DFT results

rock-salt ThC (Fm-3m)
functional: r2SCAN
volume: 19.3 Å^3/atom

cesium niobium sulfide (CsNbS5) (P21/c)
functional: r²SCANh
static εr: 8.4

monoclinic Li2SnO3 (C2/c)
functional: r²SCANh
high-frequency relative permittivity: 3.30
frequency of the lowest Γ-point optical mode: 64 1/cm
highest Γ-point phonon frequency including LO–TO splitting: 699 1/cm

yttrium zirconium silicide (Y4ZrSi3) (P-31m)
functional: G0W0@r²SCAN
G0W0 electron lifetime at 2 eV: 4.5 fs
G0W0 electron inelastic scattering length at 2 eV: 1.1 nm
G0W0 electron inelastic scattering length at 5 eV: 0.3 nm
hot-hole lifetime at 2 eV (G0W0): 4.6 fs
inelastic scattering length of holes at 2 eV in the G0W0 approximation: 1.0 nm

Sc2Pd3Ga (P-3m1)
functional: r2SCAN
K0: 132 GPa

In4HgP4S (R3m)
functional: Boltzmann equation in r²SCAN
coherence fraction κC/(κP + κC) at 300 K from r2SCAN BTE calculations: 1.36 %
r2SCAN Boltzmann-transport lattice thermal conductivity anisotropy (highest/lowest direction) at 300 K: 4.20
lowest directional κL at 300 K (r2SCAN, phonon BTE): 1.49 W/m-K
average relative linewidth ⟨Γ/ω⟩ at 300 K from the r2SCAN phonon Boltzmann equation: 2.05 %
direction-averaged lattice contribution to the thermal conductivity at 300 K from Boltzmann transport theory at the r2SCAN level: 4.68 W/m-K

GaMg2SbN4 (Pmn21)
functional: Boltzmann equation in the hybrid HSE06
off-diagonal share of the lattice thermal conductivity at 300 K in an HSE06 BTE calculation: 0.32 %
lattice thermal conductivity anisotropy ratio κ_max/κ_min at 300 K (BTE, HSE06): 1.53
lowest principal lattice thermal conductivity (LTC) at 300 K from an HSE06 phonon BTE calculation: 50.33 W/m-K
mode-averaged phonon linewidth normalized by frequency at 300 K with the HSE06 hybrid functional: 0.4 %
average κL at 300 K (HSE06, BTE): 63.43 W/m-K

ZnSeO3 (Pnma), temperature: 300
functional: Boltzmann equation in the hybrid HSE06
average κL at 300 K (HSE06, BTE): 1.38 W/m-K
lowest principal lattice thermal conductivity (LTC) at 300 K from an HSE06 phonon BTE calculation: 1.19 W/m-K
lattice thermal conductivity anisotropy ratio κ_max/κ_min at 300 K (BTE, HSE06): 1.31
mean ratio of phonon linewidth to phonon frequency at 300 K from the Boltzmann equation with HSE06 force constants: 7.04 %
off-diagonal share of the lattice thermal conductivity at 300 K in an HSE06 BTE calculation: 32.98 %

gallium aluminum antimonide (GaAlSb2) (R3m)
functional: r²SCAN+rVV10
volume: 28.9 Å^3/atom

nickel silicide (Ni2Si) (P-62m), (11-21) surface, nonmagnetic calculation
functional: r2SCAN
surface formation energy: 1.93 J m⁻²

AlCu2BSe4 (I-4)
functional: r²SCAN's bands fitted to HSE06's (with spin-orbit coupling)
Eg used (HSE06+SOC): 2.58 eV

In2CdGeN4 (Pmn21), temperature: 300, bands: hse06, carriers: holes, doping: 19
functional: strained cells' stresses (r²SCAN)
P-wave modulus (AMSET input): 237 GPa